## beryllium selenide BeSe in P42/mnm
GFN1-xTB (tight binding) results
total energy per atom referenced to the wurtzite (B4) structure: 68.97 meV/atom

## CrMoN2 in P-3m1, on the lattice of NbMoN2
DFT-PBEsol results
average nearest-neighbor distance: 2.158 Å
⟨d⟩ from the Cr site to its 6 NNs: 2.130 Å

## intermetallic MnFe2 in Fmmm
AM05 results
electronic density of states near the Fermi level (within about 0.2 eV): 1.170 states/eV per atom
average v_F: 3.053 10⁵ m/s
degree of spin polarisation around E_F: 43.32 %
maximum site-projected spin moment: 2.102 μB

## O9Pb3SiTi2 in P4/mmm
revPBE results
cell volume per atom: 12.1 Å^3/atom

## CdPb3SSe3 in R3m, +2% biaxial strain parallel to (0001), zero out-of-plane strain
DFT-HSE06 results
calculated energy band gap: 0.96 eV

## niobium tungsten vanadium sulfide NbWV2S8 in Imm2
DFT-PBE results
calculated energy band gap: 0.00 eV

## magnesium bismuth titanium oxide MgBi2TiO6 in R-3
DFT-PBEsol results
lattice constant a: 5.634 Å
c: 13.32 Å
mass density: 7.976 g/cm^3
average nearest-neighbor distance: 2.055 Å
minimum first-shell coordination distance d_min of Bi: 2.372 Å
d_max from Bi to its first coordination shell: 2.433 Å

## barium zirconium titanium oxide Ba3ZrTi2O9 in P4mm, at p = 5 GPa
vdW-DF2 results
remark: doubtful
directionally averaged hole effective mass (harmonic mean): 1.237 m0

## CdHgSeTe in Pmm2, -3% isotropic strain within the (010) plane
DFT-PBEsol results
strain energy per atom: 12.32 meV/atom
mean in-plane stress (negative in compression): -2.044 GPa

## BiSb in R3m
DFT-PBEsol results
lattice constant a: 4.437 Å
c: 11.32 Å
mass density: 8.535 g/cm^3
average nearest-neighbor distance: 3.007 Å
shortest distance between bismuth and a neighbouring atom: 3.007 Å
experimental value: BiSb (R-3m): density 8.392 g/cm³ (284.15 K, specific gravity of Bi-Sb alloy)

## GeMo2Si7W2 in P4mm, -1.2% isotropic strain within the (001) plane
WC results
electronic density of states near the Fermi level (within about 0.4 eV): 0.136 states/eV per atom

## C2SiZr in Cm
DFT (LDA) results
directionally averaged hole effective mass (harmonic mean): 1.653 m0

## gallium indium aluminum nitride Ga2In3AlN6 in Amm2
DFT-PBEsol results
directionally averaged hole effective mass (harmonic mean): 0.508 m0

## AlAsInSb in R3m
DFT-PBEsol results
cell volume per atom: 28.7 Å^3/atom

## titanium tin sulfide TiSnS4 in Pc, +2.4% isotropic strain within the (001) plane
DFT-PBEsol results
d_max from Ti to its first coordination shell: 2.932 Å
strain perpendicular to the (001) plane: -1.650 %

## lanthanum iron cobalt silicide La2FeCoSi2 in P-4m2
DFT-PBE results
remark: doubtful: the average over energy may be far from the value at the Fermi level itself, and can even change the other way
electronic density of states near the Fermi level (within about 0.2 eV): 0.490 states/eV per atom